DFT results

HSE predicts that a missing aluminum atom in ordered Ga₀.₈₇₅Al₀.₁₂₅P [F4̄3m] (remark: further charges may be stable) has a transition level above valence band (+1/-2) of 1.18 eV, a transition level below conduction band (+1/-2) of 1.08 eV, a transition level above valence band (-2/-3) of 1.27 eV and a transition level below conduction band (-2/-3) of 1.00 eV.

HSE predicts that a missing silicon atom in Cu₂HgSiSe₂S₂ [Fmm2] (remark: further charges may be stable) has a transition level above valence band (+2/0) of 0.49 eV, a transition level below conduction band (+2/0) of 0.82 eV, a transition level above valence band (0/-2) of 0.92 eV, a transition level below conduction band (0/-2) of 0.39 eV, a transition level above valence band (-2/-3) of 1.10 eV and a transition level below conduction band (-2/-3) of 0.22 eV.

r²SCAN+rVV10 with HSE06 band edges gives a missing tellurium atom in Ag₂CdSiTe₂Se₂ [C2] a transition level above valence band (+2/0) of 0.22 eV, a transition level below conduction band (+2/0) of 1.11 eV, a transition level above valence band (0/-1) of 0.93 eV, a transition level below conduction band (0/-1) of 0.40 eV, a transition level above valence band (-1/-2) of 1.14 eV and a transition level below conduction band (-1/-2) of 0.19 eV.

r²SCAN+rVV10 with HSE06 band edges predicts that Mg on In's site in InAlAs2 [R3m] has a transition level above valence band (0/-1) of 0.04 eV and a transition level below conduction band (0/-1) of 1.34 eV.

HSE gives aluminum incorporated on the magnesium sublattice in MgSn₂O₅ [Cmcm] a transition level above valence band (+1/0) of 3.55 eV and a transition level below conduction band (+1/0) of 0.05 eV.

r²SCAN+rVV10 with HSE06 band edges predicts that interstitial oxygen in Bi(HSeO₃)(SeO₃) [Cc] (remark: further charges may be stable) has a transition level above valence band (0/-2) of 2.32 eV and a transition level below conduction band (0/-2) of 2.56 eV.

r²SCAN with HSE06 band edges gives aluminum incorporated on the magnesium sublattice in SrMg₃TiN₄ [I4₁/a] (site (0.02, 0.41, 0.06), multiplicity 16, Wyckoff letter f) a transition level above valence band (+1/0) of 3.18 eV, a transition level below conduction band (+1/0) of 0.41 eV, a transition level above valence band (0/-1) of 3.50 eV and a transition level below conduction band (0/-1) of 0.09 eV.

r²SCAN with HSE06 band edges gives Ce on Zn's site in MgZn7O8 [P3m1] (site 1b at 1/3 2/3 0.5) (remark: further charges may be stable) a transition level above valence band (+2/+1) of 1.71 eV and a transition level below conduction band (+2/+1) of 1.10 eV.

r²SCAN with HSE06 band edges predicts that nitrogen incorporated on the oxygen sublattice in holmium orthotantalate [C2/c] (site (0.24, 0.47, 0.21), multiplicity 8, Wyckoff letter f) (remark: 4f levels left out) has a transition level above valence band (+3/+2) of 0.95 eV, a transition level below conduction band (+3/+2) of 4.76 eV, a transition level above valence band (0/-1) of 1.88 eV and a transition level below conduction band (0/-1) of 3.84 eV.

DD-RSH-CAM gives a hydrogen interstitial defect in dipotassium tetrathionate [Cc] a transition level above valence band (+1/0) of 3.69 eV, a transition level below conduction band (+1/0) of 3.72 eV, a transition level above valence band (0/-1) of 3.94 eV and a transition level below conduction band (0/-1) of 3.47 eV.

r²SCAN with HSE06 band edges gives O vacancy in ferroelectric LiTaO3 [R3c] (remark: further charges may be stable) a transition level above valence band (+2/+1) of 4.23 eV, a transition level below conduction band (+2/+1) of 1.16 eV, a transition level above valence band (+1/0) of 4.55 eV and a transition level below conduction band (+1/0) of 0.84 eV.

HSE predicts that Cl on O's site next to Si on Ga's site in β-Ga2O3 [C2/m] (remark: at or just beyond a band edge in HSE06) has a transition level above valence band (+2/0) of 4.39 eV and a transition level below conduction band (+2/0) of -0.21 eV.